Crystal; Space group; Functional; Result
U2AsN2; P-3m1, No. 164; r2SCAN; "V_zz at the As nucleus -0.93 ×10²¹ V/m²; asymmetry parameter η of the As EFG tensor 0.00; absolute value of eQV_zz/h at the arsenic nucleus 7.00 MHz; highest As NQR frequency 3.50 MHz; V_zz at the N nucleus -0.09 ×10²¹ V/m²; asymmetry parameter η of the N EFG tensor 0.00"
Ni5Cu2Ga2; C2/m, No. 12; r2SCAN; "V_zz at the Cu nucleus -1.45 ×10²¹ V/m²; asymmetry parameter η of the Cu EFG tensor 0.56; absolute value of eQV_zz/h at the copper nucleus 7.70 MHz; highest Cu NQR frequency 4.05 MHz; V_zz at the Ga nucleus 3.97 ×10²¹ V/m²; asymmetry parameter η of the Ga EFG tensor 0.40"